With PBE0-D3(BJ)//ωB97X-D3(BJ), we obtain for the gas-phase ion-pair formation e⁻ + TaCl5(SMe2) → TaCl4(SMe2)⁺ + Cl⁻ + e⁻ (remark: not checked against measurements) a thermodynamic threshold (T = 0 K) of 6.66 eV.
Calculations on gas-phase dissociative attachment (e + Ni(CO)₃(PF₃) → CO + Ni(CO)₂(PF₃)⁻) with ωB97M-V//ωB97X-D3(BJ) (remark: not checked against measurements) yield a thermodynamic threshold (T = 0 K) of -0.06 eV.
Calculations on the gas-phase dissociative ionization e⁻ + GeF4(thf) → GeF3(thf)⁺ + F + 2 e⁻ (thf: tetrahydrofuran) with r2SCAN-D4//ωB97X-D3(BJ) (remark: not checked against measurements) yield a thermodynamic threshold (T = 0 K) of 11.95 eV.
Calculations on the gas-phase dissociative ionization e⁻ + Sn(vinyl) → Sn⁺ + C2H3 + 2 e⁻ with CCSD(T)//ωB97X-D3(BJ) (remark: not checked against measurements) yield a thermodynamic threshold (T = 0 K) of 9.76 eV.
Calculations on the gas-phase dissociative ionization e⁻ + MoO2Cl2(NHMe2) → MoO2Cl2 + HNMe2⁺ + 2 e⁻ with r2SCAN-D4//ωB97X-D3(BJ) (remark: not checked against measurements) yield a thermodynamic threshold (T = 0 K) of 8.85 eV.
Calculations on the gas-phase DI channel e⁻ + GaH₂(OH) → 2e⁻ + GaH(OH)⁺ + H with CCSD(T)//ωB97X-D3(BJ) (remark: not checked against measurements) yield a thermodynamic threshold (T = 0 K) of 10.66 eV.
With B2GP-PLYP-D3(BJ)//ωB97X-D3(BJ), we obtain for the gas-phase dissociative electron attachment e⁻ + CCl3Br → CCl2Br⁻ + Cl (remark: not checked against measurements) a thermodynamic threshold (T = 0 K) of 0.77 eV.
With r2SCAN-D4//ωB97X-D3(BJ), we obtain for the gas-phase ion-pair formation e⁻ + PCl2(NEtMe) → PCl(NEtMe)⁺ + Cl⁻ + e⁻ (remark: not checked against measurements) a thermodynamic threshold (T = 0 K) of 6.46 eV.
With r2SCAN-D4//ωB97X-D3(BJ), we obtain for electron-impact ion-pair formation from gas-phase CoCl₂Br giving CoClBr⁺ and Cl⁻ (remark: not checked against measurements) a thermodynamic threshold (T = 0 K) of 8.73 eV.
With r2SCAN-D4//ωB97X-D3(BJ), we obtain for the gas-phase dissociative electron attachment e⁻ + AlF2(NH2) → AlF2⁻ + NH2 (remark: not checked against measurements) a thermodynamic threshold (T = 0 K) of 2.57 eV.
With B2GP-PLYP-D3(BJ)//ωB97X-D3(BJ), we obtain for the gas-phase ion-pair formation e⁻ + Pd(allyl)F → Pd(allyl)⁺ + F⁻ + e⁻ (remark: not checked against measurements) a thermodynamic threshold (T = 0 K) of 7.38 eV.
With PBE0-D3(BJ)//ωB97X-D3(BJ), we obtain for the gas-phase electron-impact dissociative ionization e + Mo(CO)(N₂) → Mo(N₂)⁺ + CO + 2e (remark: not checked against measurements; a ground state's spin is unsure) a thermodynamic threshold (T = 0 K) of 7.91 eV.
With r2SCAN-D4//ωB97X-D3(BJ), we obtain for the gas-phase dissociative ionization e⁻ + FeCp(SiH3)(CO) → Fe(SiH3)(CO) + Cp⁺ + 2 e⁻ (remark: not checked against measurements) a thermodynamic threshold (T = 0 K) of 11.67 eV.
Calculations on the gas-phase dissociative ionization e⁻ + Zn(acac)2 → Zn(acac) + acac⁺ (rearranged) + 2 e⁻ (acac: acetylacetonato) with PBE0-D3(BJ)//ωB97X-D3(BJ) (remark: not checked against measurements) yield a thermodynamic threshold (T = 0 K) of 12.56 eV.
With ωB97M-V//ωB97X-D3(BJ), we obtain for the gas-phase dissociative electron attachment e⁻ + Al(CH2SiMe3)Cl2 → Al(CH2SiMe3)Cl + Cl⁻ (remark: not checked against measurements) a thermodynamic threshold (T = 0 K) of 1.61 eV.
Calculations on dissociative electron capture by CF₂=CH in the gas phase to give C₂HF⁻ and atomic fluorine (parent molecule: 2,2-difluorovinyl radical) with r2SCAN-D4//ωB97X-D3(BJ) (remark: not checked against measurements) yield a thermodynamic threshold (T = 0 K) of 3.08 eV.
Calculations on the gas-phase dissociative electron attachment e⁻ + GeCl2(C2H4) → GeCl2⁻ + C2H4 with r2SCAN-D4//ωB97X-D3(BJ) (remark: not checked against measurements) yield a thermodynamic threshold (T = 0 K) of -1.23 eV.
With PBE0-D3(BJ)//ωB97X-D3(BJ), we obtain for the gas-phase dipolar dissociation e⁻ + W(CO)(N₂) → W(N₂)⁻ + CO⁺ + e⁻ (remark: not checked against measurements; a ground state's spin is unsure) a thermodynamic threshold (T = 0 K) of 14.68 eV.
Calculations on electron-impact ion-pair formation from gas-phase GeCl₃(NiPr₂) giving GeCl₂(NiPr₂)⁺ and Cl⁻ with ωB97M-V//ωB97X-D3(BJ) (remark: not checked against measurements) yield a thermodynamic threshold (T = 0 K) of 7.29 eV.
With PBE0-D3(BJ)//ωB97X-D3(BJ), we obtain for the gas-phase dissociative ionization e⁻ + InHMe → InMe⁺ + H + 2 e⁻ (remark: not checked against measurements) a thermodynamic threshold (T = 0 K) of 8.67 eV.
With CCSD(T)//ωB97X-D3(BJ), we obtain for the gas-phase dissociative electron attachment e⁻ + AlCl(OSiMe3) → AlCl + OSiMe3⁻ (remark: not checked against measurements) a thermodynamic threshold (T = 0 K) of 0.69 eV.
With ωB97M-V//ωB97X-D3(BJ), we obtain for the gas-phase dissociative ionization e⁻ + MgHCl → MgH⁺ + Cl + 2 e⁻ (remark: not checked against measurements) a thermodynamic threshold (T = 0 K) of 11.80 eV.
With PBE0-D3(BJ)//ωB97X-D3(BJ), we obtain for the gas-phase dissociative electron attachment e⁻ + Ti(NHMe)(OMe)3 → Ti(OMe)3⁻ + NHMe (remark: not checked against measurements) a thermodynamic threshold (T = 0 K) of 3.15 eV.
With r2SCAN-D4//ωB97X-D3(BJ), we obtain for the gas-phase dissociative electron attachment e⁻ + ZnMe(NHMe) → ZnMe + NHMe⁻ (remark: not checked against measurements) a thermodynamic threshold (T = 0 K) of 2.78 eV.